Simulation summary

tetragonal BaO$_{4}$OsRb$_{2}$ (#82) by r2SCAN shifted to the HSE06 gap => calculated onset above band gap 0.37 eV, onset of direct absorption at 10 per μm 4.32 eV, direct absorption at 589 nm 2.7 per μm, efficiency of an ideal solar cell 0.5 μm thick by direct absorption 12.0 %
triclinic C$_{15}$H$_{18}$N$_{2}$O$_{5}$ (#2) by r2SCAN+rVV10 shifted to the HSE06 gap => calculated onset above band gap 0.06 eV, onset of direct absorption at 10 per μm 3.41 eV, direct absorption at 589 nm 0.00 per μm, efficiency of an ideal solar cell 0.5 μm thick by direct absorption 1.6 %
Y4Te3Se2S2 (C2/m) by r2SCAN+rVV10 shifted to the HSE06 gap => calculated onset above band gap 0.05 eV, onset of direct absorption at 10 per μm 2.80 eV, direct absorption at 589 nm 0.00 per μm, efficiency of an ideal solar cell 0.5 μm thick by direct absorption 18.8 %
trigonal Br$_{2}$I$_{4}$Sn$_{3}$ (#164) by r2SCAN+rVV10 shifted to the HSE06 gap => calculated onset above band gap 0.37 eV, onset of direct absorption at 10 per μm 3.29 eV, direct absorption at 589 nm 0.00 per μm, efficiency of an ideal solar cell 0.5 μm thick by direct absorption 10.9 %
orthorhombic In$_{4}$Se$_{7}$Sn (#31) by r2SCAN+rVV10 shifted to the HSE06 gap => calculated onset above band gap 0.07 eV, onset of direct absorption at 10 per μm 2.67 eV, direct absorption at 589 nm 0.00 per μm, efficiency of an ideal solar cell 0.5 μm thick by direct absorption 14.7 %
monoclinic Ag$_{2}$CrF$_{7}$ (#15) by r2SCAN+U shifted to the HSE06 gap => calculated onset above band gap 0.01 eV, onset of direct absorption at 10 per μm 0.71 eV, efficiency of an ideal solar cell 0.5 μm thick by direct absorption 21.6 %
monoclinic CdCl$_{4}$Pd (#14) by r2SCAN+rVV10 shifted to the HSE06 gap => calculated onset above band gap 0.26 eV, onset of direct absorption at 10 per μm 2.78 eV, direct absorption at 589 nm 0.00 per μm, efficiency of an ideal solar cell 0.5 μm thick by direct absorption 7.6 %
HgZnSe2 (I-42d) by r2SCAN+rVV10 shifted to the HSE06 gap => calculated onset above band gap 0.06 eV, onset of direct absorption at 10 per μm 2.43 eV, direct absorption at 589 nm 7.8 per μm, efficiency of an ideal solar cell 0.5 μm thick by direct absorption 29.7 %